crystal	case	theory	remark	E_ads before reaction (negative = bound) [eV]	overall reaction energy ΔE (isolated reactants → isolated products) [eV]	overall reaction energy at the most favourable site found (isolated reactants → isolated products) [eV]	reaction energy from isolated reactants to adsorbed products (before desorption) [eV]	ΔE_des (gaseous product) [eV]
α-cristobalite SiO2(101) with a single-silanol density of 4.9 nm⁻²	reaction O-Si(OH)(OEt)2* + H2O → O-Si(OH)2(OEt)* + EtOH (co-reactant's ligand exchange; following O-H* + Si(OEt)4 → O-Si(OEt)3* + EtOH and then O-Si(OEt)3* + H2O → O-Si(OH)(OEt)2* + EtOH; the grafted Si is bonded to one O of the surface), 1.63 nm² supercell	HSE06-D3(BJ)//r2SCAN+rVV10	not checked against measurements	-0.75	0.28	0.13	-0.70	0.98